Computed values

MgMnAu14 in P4/mmm by HSE06 → largest spin moment on one atom 4.608 μB
PtMnSe4 in C2/m by rVV10 (remark: not the ground state; doubtful: the moment doesn't fit the electron count, so bands are partly filled on this k-mesh) → largest spin moment on one atom 2.967 μB
MnNaRb2F6, (100)-oriented film, thickness of about 12 Å, with substitution of the outermost F by Cl by HSE12 → largest spin moment on one atom 3.648 μB
CoKCl3 in P6_3/mmc, (10-10) surface plane, thickness t = 11.8 Å by SCAN+rVV10 → largest spin moment on one atom 2.638 μB
elpasolite CrNaRb2F6, (110) surface plane, thickness t = 8.9 Å by r2SCAN → largest spin moment on one atom 2.546 μB
GeTiTe3 in R-3, sheet, 1 layer by HSE06+D3(BJ) → largest spin moment on one atom 0.969 μB
Bi2ScS4Br in C2/m, neutral V_Bi, periodic cell with 48 atoms by r2SCAN (remark: doubtful: differences from other cells or methods may come from unequal k-meshes, smearings or other settings) → largest spin moment on one atom 0.323 μB
Bi3Fe2SbF16 in Cm by HSE06 → largest spin moment on one atom 3.612 μB, energy of mixing from FeBi2F8 and FeSb2F8 in the C2/m structure 8.320 meV/atom
CsCr5Se8 in C2/m by PBEsol (remark: doubtful: it relaxed to a cell whose proportions differ from the given one's by over 8%) → largest spin moment on one atom 2.959 μB
Cs2KCr3Te6 in C2/m by LDA → largest spin moment on one atom 3.096 μB
FeCuCa2O3S in P4/nmm, (100) surface plane, thickness t = 3.7 Å by HSE06 → largest spin moment on one atom 3.830 μB
elpasolite CuNaRb2F6 by r2SCAN → largest spin moment on one atom 1.156 μB